PBEsol at r2SCAN's lattice predicts that H in an interstitial position paired with O in an interstitial position in zinc-blende GeSi (F-43m) (an ordered alloy, charge +1, C1 symmetry) (remark: further local modes may be missing) has a defect bond length d_O-H from a single-k-point calculation in the 64-site supercell of 1.000 Å.